* Hf₃P₂Se₂S in Amm2, at 4.5 GPa: DFT-PBE distance from Se to its farthest first-shell neighbor 2.601 angstrom, volume change -4.409 %
* Cd₃SeTe₂ in Imm2, +1.5% biaxial strain in the (010) plane: DFT-r2SCAN distance from Se to its farthest first-shell neighbor 2.720 angstrom, lattice strain perpendicular to the (010) planes -1.357 %
* ordered FeSe₀.₅Te₀.₅ in Pmmn, -1.6% uniaxial strain along [001]: DFT-PBEsol distance from Se to its farthest first-shell neighbor 2.504 angstrom, average transverse strain 0.385 %
* ordered MoSe₁.₅Te₀.₅ in Imm2, -0.75% biaxial strain in the (010) plane: PBE+D3(BJ) distance from Se to its farthest first-shell neighbor 2.536 angstrom, lattice strain perpendicular to the (010) planes 0.342 %
* VOSe in Cmmm, -1.2% uniaxial strain along [100]: DFT-PBEsol distance from Se to its farthest first-shell neighbor 2.523 angstrom, average transverse strain 0.277 %
* InNbS₂Se₂ in Pm, -0.75% uniaxial strain along [001]: PBE+D3(BJ) distance from Se to its farthest first-shell neighbor 2.737 angstrom, average transverse strain 0.103 %
* CdZnSSe in Pmm2, at 0.5 GPa: DFT-PBEsol distance from Se to its farthest first-shell neighbor 2.604 angstrom, volume change -0.771 %
* MnSe in Pmc2₁, -2% uniaxial strain along [100]: DFT (LDA) distance from Se to its farthest first-shell neighbor 2.412 angstrom, average transverse strain 0.721 %
* Cd2Sn4S3Se3 in P2/m, +3% biaxial strain in the (100) plane: DFT-PBEsol distance from Se to its farthest first-shell neighbor 3.003 angstrom, lattice strain perpendicular to the (100) planes -3.038 %
* Ge₄S₂SeTe in Pm, +2% uniaxial strain along [100]: rev-vdW-DF2 distance from Se to its farthest first-shell neighbor 2.619 angstrom, average transverse strain -0.566 %
* BiP₃Se₂Te₄ in Imm2: DFT-r2SCAN distance from Se to its farthest first-shell neighbor 3.155 angstrom
* Sn4S7Se in Cm, -3% biaxial strain in the (100) plane: PBE+D3(BJ) distance from Se to its farthest first-shell neighbor 2.667 angstrom, lattice strain perpendicular to the (100) planes 2.509 %
* FeCr2Se4 in C2/m, +1.5% biaxial strain in the (010) plane: DFT (LDA) distance from Se to its farthest first-shell neighbor 2.573 angstrom, lattice strain perpendicular to the (010) planes -1.429 %
* Ta₃VSe₁₀ in Amm2, at 0.5 GPa: DFT-r2SCAN distance from Se to its farthest first-shell neighbor 2.613 angstrom, volume change -1.589 %
* beta-SnSe, +1% biaxial strain in the (010) plane: rev-vdW-DF2 distance from Se to its farthest first-shell neighbor 3.053 angstrom, lattice strain perpendicular to the (010) planes -0.228 %
* ordered W₀.₇₅Mo₀.₂₅Se₂ in Pmm2, at 6 GPa: PBE+D3(BJ) distance from Se to its farthest first-shell neighbor 2.516 angstrom, volume change -7.949 %